Computed values

With WC, we obtain for AsBiCoPd [No. 25] (remark: doubtful: it includes the strain energy of another functional's geometry) a formation energy of -0.09 eV/atom.

With DFT-LDA, we obtain for a free-standing 2D crystal of MoTe<sub>2</sub> (bilayer, 180° twist, Te on top of Mo) a binding energy of the two layers of 0.249 J/m².

Calculations on ordered AlAs<sub>0.5</sub>P<sub>0.5</sub> [No. 160] (superlattice with 1/1 periodicity) with r²SCAN yield an elastic Debye temperature of 471.3 K.

With GGA-PBEsol, we obtain for zinc blende AlN (remark: doubtful) a hole mass (harmonic mean over directions) of 0.646 m_e.